At the r2SCAN+rVV10 level, an adsorbed Ni monomer on Cu(110) stretched biaxially by 1.5% (remark: not checked against measurements; the adatom is metastable, as it's lower once it enters or rearranges the surface) shows a minimum activation energy for surface diffusion by hopping of 0.308 eV, an activation energy for adatom hopping in the second easiest direction of 1.453 eV and an adatom–surface atom exchange barrier, E$_{ex}$ of 0.373 eV.
At the HSE06//r2SCAN+rVV10 level, a single Cr adatom on Si(100)-(2×1), with one H on each dimer atom (remark: the same calculation in r2SCAN+rVV10 missed its lab check on barriers; the adatom is metastable, as it's lower once it enters or rearranges the surface; it lies within the top layers, so is no ordinary adatom; may depend on the cell and k-mesh) shows a minimum activation energy for surface diffusion by hopping of 0.167 eV.
At the RPBE level, a Fe monomer on Au(100) (remark: the same calculation in r2SCAN+rVV10 missed its lab check on barriers) shows a minimum activation energy for surface diffusion by hopping of 0.993 eV and an adatom–surface atom exchange barrier, E$_{ex}$ of 0.121 eV.